First-principles data

crystal	symmetry	case	functional	remark	result
In3GaTe2S2	Pm	-	PET-OMAD-S+D3(BJ) (machine-learned potential)	-	bulk modulus 35 GPa
Cr4Ru	#87	-	MACE-MPA-0 (machine-learned potential)	-	volume 12.2 Å³/atom
Rb4NiO4(010) surface	#12	12.7 Å thick	DFT-r2SCAN	-	electron affinity 3.25 eV
MnRuIrGa	#160	Vac_{Mn} (q = 0) center, 32-atom cell, μ_i = μ_i(pure element)	SevenNet-0 (machine-learned potential)	-	formation energy 2.08 eV
Ti5WGe2Si2	Cmmm	-	r²SCAN+SOC	-	volume 15.3 Å³/atom
Ba3RaF8	#221	-	DFT-PBEsol	-	mean electronic relative permittivity 2.426; long-wavelength refractive index (mean over directions) 1.558; birefringence (extraordinary less ordinary index) 0.000
Ti2Ru	#63	-	PET-OMAD-S (machine-learned potential)	-	volume 14.8 Å³/atom
HfIrCoAl	F-43m	(110) surface, 6.5 Å film	DFT (LDA)	doubtful: it includes the strain energy of another functional's geometry	surface energy 2.23 J/m2
W2MoS4Te2	#8	-	r²SCAN+rVV10	-	hole mass (harmonic mean over directions) 0.903 m_e
Y3Pt2Au3	#157	Pt_{Au} (q = 0) center, 24-atom cell, μ_i = μ_i(pure element)	DFT-PBEsol	-	formation energy -0.31 eV
Sr2Ca3LaTe6	#12	Ba_{Sr} center, 1-in-6 replacement	DFT-r2SCAN	-	lattice constant a 20.09 Å; lattice constant b 4.595 Å; lattice constant c 9.242 Å; mean distance from the doped site to its 6 nearest neighbours 3.397 Å; change in volume per atom 0.988 %
CaIn2Ir4Ge4(001) surface	#121	13.1 Å thick	r²SCAN+D3(BJ)	-	surface energy 2.10 J/m2
VCo3Se4	P-43m	-	revTPSS	doubtful: it includes the strain energy of another functional's geometry	formation energy -0.25 eV/atom
CaGeO3(001) surface	#15	5.4 Å thick	DFT-HSE06	-	computed band gap 4.73 eV
Sc6ON4	#12	-	DFT-r2SCAN	-	density 4.146 g/cm³; mean distance to the nearest neighbour 2.182 Å; lattice constant a 5.514 Å; lattice constant b 9.547 Å; lattice constant c 5.515 Å; β of the conventional cell 109.4 °
Nb2MoWS6Se2	#1	-	r²SCAN+D3(BJ)	-	volume 19.2 Å³/atom